tungsten silicide [I4/mmm, #139], interstitial titanium diffusion by r²SCAN (remark: not checked against measurements; may not be converged with the cell's size) → solution energy at the highest saddle (against bulk Ti) 7.78 eV